DFT results

- cotunnite-type calcium hydride(100) surface, 8.9 Å thick: GGA-PBE distance between the film's outermost nuclei 7.960 Å, shortest distance between two atoms 2.173 Å
- trigonal InAl<sub>2</sub>N<sub>2</sub>P(11-20) surface (P3m1), 5.2 Å thick: r²SCAN mean distance to the nearest neighbour 1.962 Å, distance between the film's outermost nuclei 4.344 Å, shortest distance between two atoms 1.805 Å
- monoclinic ordered Sn<sub>0.25</sub>Si<sub>0.75</sub>O<sub>2</sub> (C2/m): r²SCAN lattice constant a 8.559 Å, lattice constant b 5.666 Å, lattice constant c 4.346 Å, density 5.217 g/cm³, mean distance to the nearest neighbour 1.804 Å, mean distance from Sn to its 6 nearest neighbours 2.012 Å
- rhombohedral Hf<sub>2</sub>Mo<sub>2</sub>C<sub>3</sub> (R3m): GGA-PBE density of states within about 0.4 eV of the Fermi level 0.442 states/eV per atom
- hexagonal Mg<sub>3</sub>Au(0001) surface (P6<sub>3</sub>/mmc), 8.5 Å thick: GGA-PBE work function 3.23 eV
- monoclinic ordered Ge<sub>0.5</sub>Si<sub>0.5</sub>O<sub>2</sub>(001) surface (P2<sub>1</sub>), 7.0 Å thick: vdW-DF-C09 (remark: doubtful: it includes the strain energy of another functional's geometry) surface energy 1.63 J/m²
- monoclinic potassium bisulfide (KHS) (P2<sub>1</sub>/m): GGA-PBEsol calculated smallest direct gap 3.245 eV
- tetragonal Si<sub>3</sub>CGe<sub>2</sub>(100) surface (I-4m2), hydrogen-terminated film, 7.3 Å thick: GGA-PBE (remark: doubtful: it includes the strain energy of another functional's geometry) surface energy relative to the bulk and H2 molecules -0.325 J/m²
- Cs2ZrI6 (Fm-3m), (111) surface, 20.0 Å film: GGA-PBEsol surface energy 0.06 J/m²
- IrFe2Ni (P4/mmm): GGA-PBEsol (remark: doubtful: the average over energy may be far from the value at the Fermi level itself, and can even change the other way) density of states within about 0.4 eV of the Fermi level 1.248 states/eV per atom, spin polarisation near the Fermi level -27.76 %
- orthorhombic ordered Cd<sub>0.25</sub>Mg<sub>0.25</sub>Zn<sub>0.5</sub>Se<sub>0.5</sub>Te<sub>0.5</sub> (Cmm2): GGA-PBEsol (remark: doubtful: it includes the strain energy of another functional's geometry) formation energy -0.60 eV per atom
- triclinic Sn<sub>4</sub>S<sub>3</sub>O<sub>5</sub> (P1): GGA-PBE energy of mixing from SnO2 and SnS2 in the Pbcn structure 163.8 meV/atom